Calculated properties

Compound & Space group & System & Functional & Remark & Result & lab value \\
\hline
Rh7Al & Fm-3m & - & optB86b-vdW & - & heat of formation -0.3 eV/atom & - \\
NbVRuC & P-6m2 & - & HSEsol & - & mean atomic volume 12 A^3/atom & - \\
θ-Al2O3 & C2/m & -2% biaxial strain in the (001) plane & DFT (PBEsol) & - & energy relative to the unstrained structure 8.725 meV/atom; mean in-plane normal stress in the tension-positive convention -7.230 GPa & - \\
SnPtS2Se2 & Imm2 & - & DFT (r2SCAN) & - & calculated smallest valence-to-conduction band gap at the same k-point 0.957 eV & - \\
tetragonal ordered ScRhTe$_{0.5}$S$_{0.5}$ & P$\bar{4}$m2 & - & DFT (PBEsol) & - & mean atomic volume 19 A^3/atom & - \\
ZrSi2-type hafnium digermanide & - & ε$_{biax}$ = +0.75% in the (001) plane & DFT (PBEsol) & - & calculated VBM–CBM gap 0.0 eV & unstrained HfGe2 (Cmcm): band gap 0 eV (a metal, no gap) \\
Hg4Se2STe & Pm & - & DFT (PBEsol) & - & modulus of rigidity (Hill average) 13.26 GPa; VRH-averaged elastic modulus E 36.50 GPa; isotropic Poisson ratio (VRH) 0.377; longitudinal sound speed in the polycrystalline material 2.904 km s⁻¹; transverse sound velocity v$_t$ of the polycrystalline aggregate 1.292 km s⁻¹; elastic Debye temperature θ$_D$ 140.8 K & - \\
hexagonal dinickel germanide & P6$_3$/mmc & ε$_{biax}$ = +1% in the (0001) plane & DFT (PBEsol) & without LO-TO splitting & top zone-centre optical mode 283 cm-1 & - \\